crystal  symmetry  system  functional  result
Y2C3Sb  C2/m  -  r2SCAN+rVV10  density ρ 5.11 g/cc; decomposition energy ΔE_d (compound minus competing phases) 113 meV/atom; cohesion energy 6.34 eV per atom; density of states at the Fermi level 0.29 per eV per atom
NiKP2O7  #14  -  DFT (r2SCAN)  density ρ 3.26 g/cc; decomposition energy ΔE_d (compound minus competing phases) 21 meV/atom; cohesion energy 5.02 eV per atom
Zn6CuPd3Co2  #164  -  DFT (PBEsol)  density ρ 9.68 g/cc; decomposition energy ΔE_d (compound minus competing phases) 75 meV/atom; density of states at the Fermi level 0.47 per eV per atom
Cr3CAs  Cmcm  no spin  DFT (r2SCAN)  density ρ 7.30 g/cc; cohesion energy 4.10 eV per atom; density of states at the Fermi level 1.061 per eV per atom
Sn2PbHg3NaK5  #40  -  r2SCAN+rVV10  density ρ 4.95 g/cc; decomposition energy ΔE_d (compound minus competing phases) 25 meV/atom; cohesion energy 1.78 eV per atom; density of states at the Fermi level 0.02 per eV per atom
HgLu2SiO6  #134  -  r2SCAN+rVV10  density ρ 9.14 g/cc; decomposition energy ΔE_d (compound minus competing phases) 297 meV/atom; cohesion energy 5.91 eV per atom
NiPtS2  Pm  -  r2SCAN+rVV10  density ρ 8.41 g/cc; cohesion energy 4.79 eV per atom
Al3Er2N5  #36  -  DFT (r2SCAN)  density ρ 6.36 g/cc; decomposition energy ΔE_d (compound minus competing phases) 147 meV/atom
Mo3VN4  #186  -  DFT (PBEsol)  density ρ 8.65 g/cc; decomposition energy ΔE_d (compound minus competing phases) 52 meV/atom; density of states at the Fermi level 0.51 per eV per atom
NiBSb2  #10  -  r2SCAN+rVV10  density ρ 7.27 g/cc; decomposition energy ΔE_d (compound minus competing phases) 162 meV/atom; cohesion energy 4.19 eV per atom; density of states at the Fermi level 0.32 per eV per atom
Rb2CrTe2  Cmce  -  r2SCAN+rVV10  density ρ 4.52 g/cc; cohesion energy 2.81 eV per atom; density of states at the Fermi level 0.232 per eV per atom
InGe  P-3m1  -  DFT (r2SCAN)  density ρ 5.75 g/cc; cohesion energy 3.07 eV per atom; density of states at the Fermi level 0.16 per eV per atom
RbB2F7  #5  -  DFT (r2SCAN)  density ρ 2.77 g/cc; decomposition energy ΔE_d (compound minus competing phases) 8 meV/atom; cohesion energy 5.07 eV per atom
Au5Cr  #12  -  DFT (r2SCAN)  density ρ 16.70 g/cc; cohesion energy 3.49 eV per atom; density of states at the Fermi level 0.254 per eV per atom
GeRuO4  #113  -  DFT (r2SCAN)  density ρ 6.63 g/cc; decomposition energy ΔE_d (compound minus competing phases) 5 meV/atom; cohesion energy 5.09 eV per atom; density of states at the Fermi level 0.18 per eV per atom
Bi5SnMn2La  #123  -  r2SCAN+rVV10  density ρ 9.28 g/cc; decomposition energy ΔE_d (compound minus competing phases) 292 meV/atom; cohesion energy 3.07 eV per atom; density of states at the Fermi level 0.59 per eV per atom
Ru5Mg  #12  -  DFT (r2SCAN)  density ρ 10.22 g/cc; decomposition energy ΔE_d (compound minus competing phases) 74 meV/atom; cohesion energy 5.50 eV per atom; density of states at the Fermi level 0.75 per eV per atom
BaIr2O5  Cmcm  -  DFT (r2SCAN)  density ρ 9.37 g/cc; decomposition energy ΔE_d (compound minus competing phases) 53 meV/atom; cohesion energy 5.26 eV per atom; density of states at the Fermi level 0.39 per eV per atom
ordered Sn0.5Ge0.5O2  #60  -  r2SCAN+rVV10  density ρ 6.74 g/cc; decomposition energy ΔE_d (compound minus competing phases) 41 meV/atom; cohesion energy 5.04 eV per atom
SnFe3Sc2  #164  spin-unpolarized  DFT (r2SCAN)  density ρ 6.88 g/cc; cohesion energy 3.76 eV per atom; density of states at the Fermi level 1.56 per eV per atom
Cu22BeAl4  F-43m  -  DFT (r2SCAN)  density ρ 7.90 g/cc; decomposition energy ΔE_d (compound minus competing phases) 56 meV/atom; cohesion energy 3.92 eV per atom; density of states at the Fermi level 0.31 per eV per atom
YIn2N3  P63mc  -  DFT (r2SCAN)  density ρ 6.47 g/cc; decomposition energy ΔE_d (compound minus competing phases) 59 meV/atom; cohesion energy 4.54 eV per atom; density of states at the Fermi level 0.13 per eV per atom
RuFeV2As2  #11  -  DFT (r2SCAN)  density ρ 8.02 g/cc; decomposition energy ΔE_d (compound minus competing phases) 92 meV/atom; cohesion energy 4.70 eV per atom; density of states at the Fermi level 0.60 per eV per atom
Ir2CoMn  #139  -  DFT (r2SCAN)  density ρ 15.60 g/cc; decomposition energy ΔE_d (compound minus competing phases) 73 meV/atom; cohesion energy 5.72 eV per atom; density of states at the Fermi level 0.62 per eV per atom